DFT results

Tc2As3P5 [P1] was studied in DFT-PBEsol, where its formation enthalpy equals -0.3 eV atom⁻¹.
Within TM, AlCuPt2 [P4/mmm] is found to have a formation enthalpy of -0.7 eV atom⁻¹.
Within DFT-HSE06, Sr2CdSe3 [Immm] is found to have a formation enthalpy of -1.7 eV atom⁻¹.
Within DFT (LDA), LaPtAl4Ge2 [R-3m] (remark: doubtful: it includes the strain energy of another functional's geometry) is found to have a formation enthalpy of -0.7 eV atom⁻¹.
Pd2Sn3 [P-3m1] was studied in DFT-HSE06, where its formation enthalpy equals -0.4 eV atom⁻¹.
beta1-Cu3Al [Fm-3m] was studied in DFT (LDA), where its formation enthalpy equals -0.2 eV atom⁻¹. Experiment gives Cu3Al (phase not stated) a formation enthalpy of -16.8 kcal/mol, or -0.182 eV/atom (298 K).
Within DFT-PBEsol, NiZr3 [P4/mmm] is found to have a formation enthalpy of -0.2 eV atom⁻¹.
ordered GaAs0.25Sb0.75 [P3m1] was studied in DFT-PBEsol, where its formation enthalpy equals -0.1 eV atom⁻¹.
InBi2Te2Se2Cl [Cm] was studied in DFT-PBEsol, where its formation enthalpy equals -0.4 eV atom⁻¹.
Cs3RbAu2P2 [Pm] was studied in DFT-r2SCAN, where its formation enthalpy equals -0.6 eV atom⁻¹.
Within PET-MAD-S 1.6 (machine-learned potential), ZnAgAu2Zr2Mg2 [P-4m2] is found to have a formation enthalpy of -0.4 eV atom⁻¹.
LiAg2AsTe4 [I-4] was studied in DFT-PBEsol, where its formation enthalpy equals -0.1 eV atom⁻¹.